{"formula": "hydroxylated α-Al₂O₃(0001) (15.3 bridging OH/nm²)", "case": "band of the symmetric C-H stretch of CH3 bonded to Si (3 modes per cell) at the reacting site before the step O-SiMe3* + ZnEt2 → O-ZnEt* + SiMe3Et (earlier: SiMe3(NMe2) binds at O-H and loses NMe2 as HNMe2), 1.4 nm² per periodic cell", "xc": "r2SCAN+rVV10", "remark": "not checked against measurements", "IR intensity per cell with the field normal to the surface [km/mol]": 2.7}
{"formula": "amorphous In-Ga oxide (In:Ga = 2:1)", "case": "Ga atom (bonded to 4 O; 3.00 Å from the defect) at an O vacancy (charge 0; the missing O was bonded to 1 In and 2 Ga; nearest metals In at 1.8 Å, Ga at 1.8 Å, Ga at 2.7 Å, Ga at 3.0 Å and In at 3.6 Å)", "xc": "LAK on r2SCAN geometries", "remark": "such values missed their lab check; a learned potential made the glass; the structure isn't a minimum in HSE06; it may ionize in a larger cell", "⁷¹Ga NMR quadrupolar coupling parameter C_Q [MHz]": 24.8}
{"formula": "Al–CH₃CH(CH₂)CH₃ bond cleavage in Al(CH₃CH(CH₂)CH₃)2Cl* giving Al(CH₃CH(CH₂)CH₃)Cl* + CH₃CH(CH₂)CH₃* on the Al termination of Ni₂Al₃(10-11)", "xc": "rev-vdW-DF2", "remark": "this method missed its lab check", "intrinsic activation energy of the surface step, from the adsorbed reactant [eV]": 0.37, "transition-state energy relative to the gas-phase reactant [eV]": -1.61}
{"formula": "non-crystalline In–Ga–Zn oxide with [In]:[Ga]:[Zn] = 5:1:3", "case": "O atom (of a hydroxyl; neighbours Zn at 2.09 Å (which has 5 O), In at 2.13 Å (5 O), In at 2.49 Å (5 O); H at 1.002 Å; 1.0 Å from the defect) at interstitial H (charge -1; as a hydroxyl; nearest metals Zn at 2.3 Å, Zn at 2.4 Å, In at 2.5 Å, Zn at 2.7 Å and Ga at 2.8 Å)", "xc": "HSE06 on r2SCAN geometries", "remark": "such values missed their lab check; a learned potential made the glass; the structure isn't a minimum in HSE06; it may ionize in a larger cell; metals trap two of the electrons, and in HSE06 such forms are almost never as stable as charge +1; includes a lasting rearrangement of the glass; the sign means little, as η is near 1", "nuclear quadrupole coupling constant C_Q of ¹⁷O [MHz]": 3.97, "EFG asymmetry parameter η": 0.87}
{"formula": "ordered Hf₀.₅Zr₀.₅O₂", "sg": "Pc, no. 7", "case": "Al_Zr, total magnetic moment 1 μB for q = 0 and 0 μB for q = -1", "xc": "HSE06", "remark": "the same atoms are lower as another defect; such energies were too low in their lab check", "vertical PL energy, conduction band electron captured by the defect at q = 0 [eV]": 3.08}
{"formula": "a-Ga-Zn-O (cation ratio Ga:Zn = 1:1)", "case": "Zn atom (with a share of the trapped electrons; neighbours O at 1.95, 2.07 and 2.10 Å; nearest metal Ga at 2.43 Å; 1.54 Å from the defect) at an O vacancy (charge 0; the missing O was bonded to 1 Ga and 2 Zn; nearest metals Ga at 1.4 Å, Zn at 1.5 Å, Zn at 1.8 Å, Ga at 3.3 Å and Ga at 3.4 Å)", "xc": "HSE06 ΔSCF on r2SCAN geometries", "remark": "not checked against measurements; a learned potential made the glass", "Zn 2p chemical shift in binding energy, referenced to the average of all Zn sites in the defect-free film [eV]": 0.44}
{"formula": "antipolar orthorhombic (Pbca) HfO2 with Se on 1.56% of the anion sites", "case": "stress-free, Hf32O63Se cell", "xc": "HSE06 on r2SCAN+rVV10 geometries", "remark": "not checked against measurements", "top of the occupied states relative to that of the polar Pca2_1 phase, anion-aligned [eV]": -0.04, "conduction-band offset relative to the polar Pca21 phase (anion-aligned) [eV]": -0.19}
{"formula": "bare Ti(0001)", "case": "reaction N2H4 → NHNH2* + H* (dissociative adsorption), 1.19 nm² cell", "xc": "r2SCAN+rVV10", "remark": "this method missed its lab check on barriers; r2SCAN+rVV10's magnetism here may be an artefact", "ETS relative to separated reactants [eV]": -1.22, "reverse activation energy [eV]": 2.54}